First-principles data

compound & symmetry & functional & wavenumber of the lowest-lying optical phonon at the Brillouin zone centre (negative if imaginary) [cm⁻¹] \\
\hline
CsOsF$_{6}$ (cesium hexafluoroosmate(V)) & R-3m & LDA & -51.59 \\